Computed values

Compound, Space group, Method, Formation energy [eV per atom]
Ca2PtH4, I4/mmm, LDA, -0.76